First-principles data

With PET-MAD-S 1.6 (machine-learned potential), we obtain for VPd₂ (Immm) (-2.4% uniaxial strain along [001]) (remark: without LO-TO splitting) a highest zone-center phonon of 235 cm⁻¹.

With hybrid DFT (HSE06), we obtain for CdBe₃S₃Se (Pmm2) (+1.5% uniaxial strain along [100]) (remark: without LO-TO splitting) a highest zone-center phonon of 614 cm⁻¹.